Computed values

At the r2SCAN level, YCuGa2 in Cmmm, #65 shows a reflectance trough wavelength of 500 nm and a dip reflectance of 41 %. At the r2SCAN+rVV10 level, BiInSe2 in R-3m, #166 shows a reflectance trough wavelength of 450 nm and a dip reflectance of 51 %. According to r2SCAN, TiPt2Zn2Ga in Pmc21 has a reflectance trough wavelength of 610 nm and a dip reflectance of 50 %. At the r2SCAN level, RhPdZnSn in I-4m2, #119 shows a reflectance trough wavelength of 530 nm and a dip reflectance of 39 %. At the r2SCAN level, Y2Pt2Ga in Immm shows a reflectance trough wavelength of 400 nm and a dip reflectance of 30 %. According to r2SCAN, BaPd4Ag2 in I4/mmm, #139 has a reflectance trough wavelength of 510 nm and a dip reflectance of 42 %. According to r2SCAN, Ti3Rh4Cu in R-3m has a reflectance trough wavelength of 660 nm and a dip reflectance of 48 %. According to r2SCAN, CaAcZn2 in Fm-3m has a reflectance trough wavelength of 670 nm and a dip reflectance of 57 %.